{"compound": "monoclinic ordered PdTeI1.5Br0.5", "space_group": "Pm, No. 6", "method": "r2SCAN+D3(BJ)", "remark": "doubtful: the cell and its end members may not have kept one structure", "formation energy referenced to the P21/m phases of PdTeI2 and PdTeBr2 [meV/atom]": 5.086}